Crystal & Symmetry & Case & Method & Remark & Result \\
\hline
MnFe2F8 & I-42m & (101) surface, 13.0 Å film & DFT-PBEsol & not the ground state & density of electronic states g(E) within roughly 0.2 eV on either side of the Fermi level 0.602 states/eV per atom; degree of spin polarisation around E$_{F}$ -63.75 %; highest spin magnetic moment among all atomic sites 4.213 μ_B \\
monoclinic Ti$_{2}$VC$_{2}$ (001) surface & C2/m, #12 & slab thickness = 22.1 Å & DFT-PBEsol & - & density of electronic states g(E) within roughly 0.2 eV on either side of the Fermi level 0.677 states/eV per atom \\
tetragonal Fe$_{4}$CoPdNi$_{2}$ (100) surface & I4mm, #107 & slab thickness = 5.4 Å & DFT-r2SCAN & - & density of electronic states g(E) within roughly 0.2 eV on either side of the Fermi level 0.765 states/eV per atom; degree of spin polarisation around E$_{F}$ -54.60 %; highest spin magnetic moment among all atomic sites 3.325 μ_B \\
CuGaAl & P4/nmm & (100) surface, 10.2 Å film & GAM & doubtful & density of electronic states g(E) within roughly 0.2 eV on either side of the Fermi level 0.290 states/eV per atom \\
AgCu5 & P4/mmm & (110) surface, 7.5 Å film & BEEF-vdW & doubtful & density of electronic states g(E) within roughly 0.2 eV on either side of the Fermi level 0.335 states/eV per atom \\
rhombohedral RuRh$_{2}$Co (11$\bar{2}$0) surface & R$\bar{3}$m, #166 & slab thickness = 7.9 Å & DFT-PBEsol & - & density of electronic states g(E) within roughly 0.2 eV on either side of the Fermi level 1.409 states/eV per atom; degree of spin polarisation around E$_{F}$ -13.01 %; highest spin magnetic moment among all atomic sites 1.884 μ_B \\
cubic americium phosphide (110) surface & Fm$\bar{3}$m, #225 & slab thickness = 6.0 Å & DFT-PBEsol & - & density of electronic states g(E) within roughly 0.2 eV on either side of the Fermi level 1.450 states/eV per atom; degree of spin polarisation around E$_{F}$ 80.69 %; highest spin magnetic moment among all atomic sites 6.004 μ_B \\
monoclinic Cr$_{2}$Rh$_{3}$Pt$_{4}$ (001) surface & C2/m, #12 & slab thickness = 7.6 Å & DFT-PBEsol & not the ground state & density of electronic states g(E) within roughly 0.2 eV on either side of the Fermi level 1.629 states/eV per atom; degree of spin polarisation around E$_{F}$ 18.02 %; highest spin magnetic moment among all atomic sites 2.023 μ_B \\